Computed values

| Compound | Space group | Case | Theory | Remark | Result |
|---|---|---|---|---|---|
| outward oxygen transport at the (0001)-oriented ruthenium surface | - | O coverage 5.2 nm⁻² (3 per cell), least strongly bound atom, lowest-energy site at depth 2.15–4.3 Å → lowest-energy subsurface site at depth ≤ 2.15 Å, others stay on the surface | r2SCAN+rVV10 + harmonic transition-state theory on rescaled rev-vdW-DF2 geometries and vibrations | not checked against measurements | log₁₀(k/s⁻¹) at 200 °C -3.4; log₁₀(k/s⁻¹) at 300 °C -0.5; log₁₀(k/s⁻¹) at 400 °C 1.5 |
| amorphous In-Zn mixed oxide with a molar In-to-Zn ratio of 1:5 | - | O atom (neighbours Zn at 1.93 Å (which has 4 O), Zn at 2.00 Å (4 O), In at 2.10 Å (5 O), Zn at 2.16 Å (5 O); 2.53 Å from the defect) at an O vacancy (charge +2; the missing O was bonded to 3 In and 2 Zn; nearest metals In at 2.5 Å, In at 2.5 Å, Zn at 2.5 Å, In at 2.6 Å and Zn at 2.7 Å) | HSE06 on r2SCAN geometries | such values missed their lab check; a learned potential made the glass | ¹⁷O quadrupolar coupling constant C_Q 3.02 MHz; quadrupole asymmetry parameter η 0.53 |
| a-SiO2 (4.1 OH/nm²) | - | band of the bend of OH bonded to Si (mixed with the Si-O stretch of OH bonded to Si; motion of the slab's own bonds; the higher in wavenumber of 2 such; 2 modes per cell) at the reacting site before the step O-H* + O-SiCl3* → (O)2SiCl2* + HCl (earlier: SiCl4 binds at O-H and loses Cl as HCl), computational cell 1.5 nm² in area | r2SCAN+rVV10 | such values missed their lab check in r2SCAN+rVV10; one small patch, and a learned potential made the glass | lowest harmonic frequency in the band 1035 cm^-1; highest harmonic frequency in the band 1065 cm^-1 |
| W | - | In on a lattice site paired with a single vacancy, at the energy minimum of the migration path | DFT-PBEsol | this method missed its lab check | lowest principal elastic dipole moment (positive sign: defect expands the lattice) -10.1 eV; P_2, elastic dipole tensor eigenvalue with P_1 ≤ P_2 ≤ P_3 (positive for expansion) -2.0 eV; largest eigenvalue of the defect force-dipole tensor (positive when the defect expands the lattice) -2.0 eV |
| the gas-phase ion-pair formation e⁻ + AsMe2(NCO) → AsMe(NCO)⁺ + CH3⁻ + e⁻ | - | - | ωB97M-V//ωB97X-D3(BJ) | not checked against measurements | thermochemical threshold at 0 K 10.56 eV |
| Si | Fd-3m | uniaxial strain ε_zz, z ⊥ (100), ε_xx = ε_yy = ε_xy = 0 | DFT-r2SCAN | - | volume change at 36% tensile strain 36.0 % |
| amorphous InGaZnO4 | - | O atom (bonded to 1 In, 1 Ga and 2 Zn; 3.44 Å from the defect) at an O vacancy holding one H (charge -1; as H on metal; the missing O was bonded to 1 In, 1 Ga and 1 Zn; nearest metals Ga at 1.8 Å, Zn at 2.1 Å, In at 2.6 Å, Zn at 2.7 Å and Zn at 3.3 Å) | DFT-r2SCAN | such values missed their lab check; a learned potential made the glass; it may ionize in a larger cell; metals trap two of the electrons, and in HSE06 such forms are almost never as stable as charge +1; includes a lasting rearrangement of the glass | ¹⁷O quadrupolar coupling constant C_Q -1.11 MHz; quadrupole asymmetry parameter η 0.55 |
| clean Mo(110) | - | tricarbonyl(trimethylenemethane)ruthenium adsorbed on a full inhibitor layer of pyridine (bound by pyridine → C5H4N* + ½ H2; 4.6 per nm²), in-plane cell area 1.54 nm², pressure of the gas 10 Pa | transition-state theory on optB88-vdW//r2SCAN+rVV10 | not checked against measurements; with estimated vibrations | log10 of the equilibrium fractional coverage by the intact molecule at 250 °C, ignoring reactions -8.5 |
| WSi2 | I4/mmm | silicon atoms randomly occupying tungsten lattice sites, concentration 10% on the tungsten sublattice, 3.2 per 100 sites overall | r2SCAN on PBEsol geometries | - | DOS at E_F 0.20 states/(eV atom) |
| homogeneous gas reaction ZrCl4 + SiH3 → ZrCl3 + SiH3Cl (abstraction route) | - | - | PW6B95-D3(BJ)//ωB97X-D3(BJ) | the same calculation in ωB97M-V missed its lab check on activation energies; the saddle lies below the separated products | enthalpy barrier at 298 K with respect to the free reactants on the doublet potential energy surface 4.3 kJ/mol |
| non-crystalline Si3N4 | - | reaction Si-N + H2S → Si-SH + H-N of one molecule with one Si-N bond, at one 1.65 Å bond picked for a low transition state and for a low product, with the attacked Si bonded to 4 N, and the leaving N to 3 Si at angles of 118° and 132° to the bond, in the product | r2SCAN+rVV10 | a learned potential made the glass; the molecule splits at another bond first; the attacked bond doesn't fully break | Bader atomic charge Q of the attacked silicon centre 3.02 e; partial charge (Bader) on the leaving N -2.04 e; atoms-in-molecules (AIM) net charge of the molecule's sulfur -0.87 e; Bader effective charge of the H atom that undergoes transfer 0.42 e |
| first transition state in the aqueous oxidation of the Si-P bond of SiH2(OH)-PH2 (a cluster model of phosphorus-doped silicon) by H2O2 | - | 3 further explicit waters, etchant at 1 mol/L, multistep oxidation; at this point: Si-O forms and H transfer | ωB97M-V/SMD//B3LYP-D4 | - | Si-P WBO (bond to leaving group) 0.87; IAO atomic charge at the Si centre 1.03 e; intrinsic atomic orbital (IAO) charge of the departing phosphorus -0.21 e; forming-bond Si–O Wiberg index 0.33 |